Within r2SCAN+rVV10, monoclinic Rb2TlBi (#11) is found to have an average vibrational frequency of the rubidium atoms of 63 1/cm, an average vibrational frequency of the thallium atoms of 54 1/cm and an average vibrational frequency of the bismuth atoms of 58 1/cm.
ZnGaSnSb3 (Imm2) was studied in r2SCAN+rVV10, where its average vibrational frequency of the zinc atoms equals 145 1/cm, its average vibrational frequency of the gallium atoms equals 155 1/cm, its average vibrational frequency of the tin atoms equals 126 1/cm and its average vibrational frequency of the antimony atoms equals 123 1/cm.
tetragonal Yb2IrIn8 (#123) was studied in r2SCAN, where its average vibrational frequency of the ytterbium atoms equals 89 1/cm, its average vibrational frequency of the iridium atoms equals 108 1/cm and its average vibrational frequency of the indium atoms equals 102 1/cm.
YCu2F6 (C2/m) was studied in r2SCAN, where its average vibrational frequency of the yttrium atoms equals 175 1/cm, its average vibrational frequency of the copper atoms equals 161 1/cm and its average vibrational frequency of the fluorine atoms equals 258 1/cm.
Within r2SCAN, milotaite (PdSbSe) is found to have an average vibrational frequency of the palladium atoms of 135 1/cm, an average vibrational frequency of the antimony atoms of 128 1/cm and an average vibrational frequency of the selenium atoms of 142 1/cm.
Within r2SCAN+rVV10, orthorhombic CaSn2O3 (#62) is found to have an average vibrational frequency of the calcium atoms of 229 1/cm, an average vibrational frequency of the tin atoms of 139 1/cm and an average vibrational frequency of the oxygen atoms of 381 1/cm.
SnS (P212121) was studied in r2SCAN+rVV10, where its average vibrational frequency of the tin atoms equals 93 1/cm and its average vibrational frequency of the sulfur atoms equals 209 1/cm.
L12 ScAl3 (Pm-3m) was studied in r2SCAN, where its average vibrational frequency of the scandium atoms equals 244 1/cm and its average vibrational frequency of the aluminum atoms equals 251 1/cm.